First-principles data

When diffusion of the interstitial F in bulk Al3Sc is calculated with RPBE (remark: the same calculation in r2SCAN missed its lab check), the E_mig is 0.50 eV. When vanadium diffusing by the vacancy mechanism in cubic ruthenium monosilicide (RuSi) (#221) (on the Si sublattice, in a pair with one Si vacancy) is calculated with r2SCAN (remark: not checked against measurements; activation energies built on it missed their lab check), the barrier to long-range 3D migration is 4.00 eV and the highest saddle-point energy for solute jumps, relative to the most stable solute–vacancy pair is 4.00 eV. We ran r2SCAN on Hf migration by the vacancy mechanism in VN (P-6m2) (on V's site, paired with a vacancy of V) (remark: not checked against measurements; a structure wasn't relaxed in its final electronic state; activation energies built on it missed their lab check) and found that its activation energy for migration within the (001) plane is 2.67 eV, its upper limit on the migration energy for diffusion in all three dimensions is 3.06 eV and its highest saddle-point energy for solute jumps, relative to the most stable solute–vacancy pair is 2.06 eV. When Sn migration by the interstitial mechanism in WSi2 (I4/mmm) is calculated with r2SCAN (remark: not checked against measurements), the activation energy for migration within the (001) plane is 2.86 eV and the upper limit on the migration energy for diffusion in all three dimensions is 4.14 eV. When Na diffusing by the vacancy mechanism in orthorhombic dimolybdenum carbide (Mo2C) (#60) (substituting for Mo, with an Mo vacancy partner, cell setting a < c < b) is calculated with optB86b-vdW on r²SCAN geometries (remark: not checked against measurements; activation energies built on it missed their lab check), the Em along [20-1] is 3.46 eV, the upper limit on the migration energy for diffusion in all three dimensions is 3.47 eV and the highest saddle-point energy for solute jumps, relative to the most stable solute–vacancy pair is 3.35 eV. We ran HSE06 on interstitial Ta diffusion in 3C-silicon carbide (#216) (path: the lowest for long-range travel, charge +4) (remark: not checked against measurements) and found that its E_mig is 2.40 eV, its activation volume for migration (positive when the barrier increases with pressure) is 1.3 Å³, its rate of change of the diffusion barrier with equibiaxial tensile strain in the (001) plane, lowest value over orientations is -112 meV/%, its biaxial strain sensitivity of the activation energy for migration, (001) plane, tension positive, signed maximum over orientations is 39 meV/%, its smallest signed change in migration barrier per unit tensile strain over all orientations, uniaxial stress along [110] is -75 meV/% and its upper limit over orientations of the slope of hopping barrier versus tensile strain, uniaxial loading along [110] is 56 meV/%. We ran r2SCAN on Mg migration by the interstitial mechanism in MoN (Pnma) (axes b < c < a) (remark: not checked against measurements; the perfect host can distort, which makes this less sure) and found that its Em along [010] is 1.74 eV, its barrier to long-range 3D migration is 2.50 eV and its dissolution energy of Mg at the rate-limiting saddle point (reference: bulk magnesium) is 8.95 eV. We ran r2SCAN on interstitial Al diffusion in cubic boron arsenide (path: the lowest for long-range travel, charge +3) (remark: not checked against measurements) and found that its E_mig is 2.11 eV, its activation volume for migration (positive when the barrier increases with pressure) is 4.5 Å³, its dE_m/dε for in-plane biaxial strain, (001) plane (ε > 0 in tension) is -60 meV/%, its smallest signed change in migration barrier per unit tensile strain over all orientations, uniaxial stress along [110] is -59 meV/% and its upper limit over orientations of the slope of hopping barrier versus tensile strain, uniaxial loading along [110] is 0 meV/%. We ran PBEsol on substitutional Cu–V_Rh pair diffusion along the Σ3 (111)[1-10] symmetric tilt grain boundary in CsCl-type RhAl (remark: not checked against measurements; a path might leave an antisite behind) and found that its Em along [1-10] is 2.12 eV, its Em along [11-2] is 2.12 eV, its lowest-direction migration energy relative to bulk is -1.36 eV and its migration barrier in the easiest direction minus the bulk's, plus the segregation energy is -2.37 eV. When Cd migration by the vacancy mechanism in TiSi2 (Cmcm) (on Si's site, paired with a vacancy of Si, axes a < c < b) is calculated with r2SCAN (remark: not checked against measurements; activation energies built on it missed their lab check), the Em along [100] is 0.73 eV, the upper estimate of the hopping barrier for two-dimensional migration within the (010) plane is 0.77 eV, the upper limit on the migration energy for diffusion in all three dimensions is 2.16 eV and the highest saddle-point energy for solute jumps, relative to the most stable solute–vacancy pair is 0.34 eV. When Pt diffusing by the vacancy mechanism in orthorhombic iridium monosilicide (IrSi) (#62) (Si sublattice, paired with V_Si, lattice parameters b < a < c) is calculated with optB86b-vdW on r²SCAN geometries (remark: not checked against measurements; an upper bound; activation energies built on it missed their lab check), the Em along [010] is 0.76 eV, the upper limit on the migration energy for diffusion in all three dimensions is 1.81 eV and the highest saddle-point energy for solute jumps, relative to the most stable solute–vacancy pair is 0.15 eV. When Be diffusing by the vacancy mechanism in cubic ruthenium aluminide (RuAl) (#221) (on the Ru sublattice, in a pair with one Ru vacancy) is calculated with RPBE on r²SCAN geometries (remark: not checked against measurements; an upper bound; activation energies built on it missed their lab check), the barrier to long-range 3D migration is 2.19 eV and the highest saddle-point energy for solute jumps, relative to the most stable solute–vacancy pair is 1.90 eV. We ran PBEsol on diffusion of the pair of substitutional S and a vacancy on Al sites in bulk θ-CuAl2 (remark: the same calculation in r2SCAN missed its lab check) and found that its E_mig is 0.86 eV. We ran RPBE on r²SCAN geometries on Ge migration by the interstitial mechanism in Ti5Si3 (P63/mcm) (remark: not checked against measurements) and found that its Em along [001] is 2.41 eV, its upper limit on the migration energy for diffusion in all three dimensions is 4.86 eV, its dissolution energy of Ge at the rate-limiting saddle point (reference: bulk germanium) is 2.33 eV, its E_int − E_min, with E_int for the true interstitial and E_min for the lowest-energy form, on a host site is 0.09 eV and its interstitial migration energy Em along a path that never takes a substitutional site is 2.32 eV. We ran PBEsol on r²SCAN geometries on Na diffusing by the vacancy mechanism in cubic zirconium carbide (ZrC) (#225) (on the Zr sublattice, in a pair with one Zr vacancy) (remark: not checked against measurements; activation energies built on it missed their lab check) and found that its barrier to long-range 3D migration is 6.13 eV and its highest saddle-point energy for solute jumps, relative to the most stable solute–vacancy pair is 5.71 eV. When La diffusing by the vacancy mechanism in cubic zirconium nitride (ZrN) (#225) (on the Zr sublattice, in a pair with one Zr vacancy) is calculated with r2SCAN (remark: not checked against measurements; activation energies built on it missed their lab check), the barrier to long-range 3D migration is 4.19 eV and the highest saddle-point energy for solute jumps, relative to the most stable solute–vacancy pair is 3.20 eV. When Y diffusing by the vacancy mechanism in cubic RuTi (#221) (begun from Y on an Ru site and an Ru vacancy, lowest pair configuration with Y relocated to an Ti site) is calculated with r2SCAN (remark: not checked against measurements; a structure wasn't relaxed in its final electronic state; an upper bound; activation energies built on it missed their lab check), the barrier to long-range 3D migration is 4.52 eV and the highest saddle-point energy for solute jumps, relative to the most stable solute–vacancy pair is 2.00 eV. We ran PBEsol on r²SCAN geometries on Re diffusing by the vacancy mechanism in trigonal ditungsten carbide (W2C) (#162) (on the W sublattice, in a pair with one W vacancy) (remark: not checked against measurements; activation energies built on it missed their lab check) and found that its Em along [001] is 2.79 eV, its upper limit on the migration energy for diffusion in all three dimensions is 3.14 eV and its highest saddle-point energy for solute jumps, relative to the most stable solute–vacancy pair is 2.79 eV. We ran RPBE on r²SCAN geometries on K diffusing by the vacancy mechanism in hexagonal titanium diboride (TiB2) (#191) (on the Ti sublattice, in a pair with one Ti vacancy) (remark: not checked against measurements; activation energies built on it missed their lab check) and found that its activation energy for migration within the (001) plane is 5.00 eV, its upper limit on the migration energy for diffusion in all three dimensions is 8.20 eV and its highest saddle-point energy for solute jumps, relative to the most stable solute–vacancy pair is 1.40 eV. We ran r2SCAN on V(Ta)-mediated Au(Ta) diffusion in WC-type tantalum nitride (path: the lowest for long-range travel within one plane) (remark: not checked against measurements) and found that its E_mig is 3.07 eV. We ran PBEsol on substitutional Mn–V_Ni pair diffusion along the Σ3 (111)[1-10] symmetric tilt grain boundary in CsCl-type NiAl (remark: not checked against measurements; a path might leave an antisite behind; a lower path may exist) and found that its Em along [1-10] is 2.11 eV, its Em along [11-2] is 2.11 eV, its lowest-direction migration energy relative to bulk is -0.59 eV and its migration barrier in the easiest direction minus the bulk's, plus the segregation energy is -0.86 eV. We ran optB86b-vdW on r²SCAN geometries on Sb diffusing by the vacancy mechanism in cubic rhodium (Rh) (#225) (on the Rh sublattice, in a pair with one Rh vacancy) (remark: not checked against measurements) and found that its barrier to long-range 3D migration is 1.97 eV, its highest saddle-point energy for solute jumps, relative to the most stable solute–vacancy pair is 0.85 eV and its binding energy of the solute–vacancy pair (positive values mean binding) is 0.49 eV. When Mo diffusing by the vacancy mechanism in hexagonal hafnium (Hf) (#194) (on the Hf sublattice, in a pair with one Hf vacancy) is calculated with optB86b-vdW on r²SCAN geometries (remark: not checked against measurements), the activation energy for migration within the (001) plane is 0.61 eV, the upper limit on the migration energy for diffusion in all three dimensions is 0.68 eV, the highest saddle-point energy for solute jumps, relative to the most stable solute–vacancy pair is 0.61 eV and the binding energy of the solute–vacancy pair (positive values mean binding) is 0.12 eV. We ran r2SCAN on K diffusing by the vacancy mechanism in cubic silver (Ag) (#225) (on the Ag sublattice, in a pair with one Ag vacancy) (remark: not checked against measurements) and found that its barrier to long-range 3D migration is 0.65 eV, its highest saddle-point energy for solute jumps, relative to the most stable solute–vacancy pair is 0.02 eV and its binding energy of the solute–vacancy pair (positive values mean binding) is 0.45 eV. When Ga migration by the vacancy mechanism in NbB2 (P6/mmm) (on Nb's site, paired with a vacancy of Nb) is calculated with optB86b-vdW on r²SCAN geometries (remark: not checked against measurements; activation energies built on it missed their lab check), the activation energy for migration within the (001) plane is 4.53 eV, the upper limit on the migration energy for diffusion in all three dimensions is 8.08 eV and the highest saddle-point energy for solute jumps, relative to the most stable solute–vacancy pair is 4.53 eV. We ran optB86b-vdW on r²SCAN geometries on interstitial Rh diffusion in cubic trinickel silicide (Ni3Si) (#221) (remark: not checked against measurements) and found that its activation energy for migration within the (010) plane is 1.19 eV, its barrier to long-range 3D migration is 1.35 eV and its dissolution energy of Rh at the rate-limiting saddle point (reference: bulk rhodium) is 4.60 eV. When Ge migration by the interstitial mechanism in NbN (P-6m2) is calculated with RPBE on r²SCAN geometries (remark: not checked against measurements), the activation energy for migration within the (001) plane is 2.43 eV, the upper limit on the migration energy for diffusion in all three dimensions is 3.65 eV, the dissolution energy of Ge at the rate-limiting saddle point (reference: bulk germanium) is 11.54 eV, the E_int − E_min, with E_int for the true interstitial and E_min for the lowest-energy form, on a host site is 1.76 eV and the interstitial migration energy Em along a path that never takes a substitutional site is 1.70 eV. We ran optB86b-vdW on r²SCAN geometries on Sn diffusing by the vacancy mechanism in cubic hafnium nitride (HfN) (#225) (on the Hf sublattice, in a pair with one Hf vacancy) (remark: not checked against measurements; activation energies built on it missed their lab check) and found that its barrier to long-range 3D migration is 3.96 eV and its highest saddle-point energy for solute jumps, relative to the most stable solute–vacancy pair is 1.41 eV. We ran RPBE on diffusion of the Ti vacancy along the Σ13 (510)[001] symmetric tilt grain boundary in rock-salt TiN (remark: not checked against measurements) and found that its Em along [001] is 2.70 eV, its Em along [1-50] is 3.54 eV, its lowest-direction migration energy relative to bulk is -0.84 eV and its migration barrier in the easiest direction minus the bulk's, plus the segregation energy is -1.36 eV. When Cd diffusing by the vacancy mechanism in hexagonal palladium silicide (Pd2Si) (#189) (on the Pd sublattice, in a pair with one Pd vacancy) is calculated with RPBE on r²SCAN geometries (remark: not checked against measurements; activation energies built on it missed their lab check), the activation energy for migration within the (001) plane is 1.07 eV, the upper limit on the migration energy for diffusion in all three dimensions is 1.32 eV and the highest saddle-point energy for solute jumps, relative to the most stable solute–vacancy pair is 0.09 eV. We ran PBEsol on r²SCAN geometries on Co diffusing by the vacancy mechanism in orthorhombic titanium monosilicide (TiSi) (#62) (replacing silicon, paired with a silicon vacancy, with b < c < a) (remark: not checked against measurements; activation energies built on it missed their lab check) and found that its Em along [010] is 2.79 eV, its upper limit on the migration energy for diffusion in all three dimensions is 2.95 eV and its highest saddle-point energy for solute jumps, relative to the most stable solute–vacancy pair is 1.10 eV. We ran r2SCAN on Hf diffusing by the vacancy mechanism in tetragonal niobium trialuminide (NbAl3) (#139) (on the Al sublattice, in a pair with one Al vacancy) (remark: not checked against measurements; an upper bound; activation energies built on it missed their lab check) and found that its activation energy for migration within the (001) plane is 1.40 eV, its upper limit on the migration energy for diffusion in all three dimensions is 1.82 eV and its highest saddle-point energy for solute jumps, relative to the most stable solute–vacancy pair is 0.51 eV.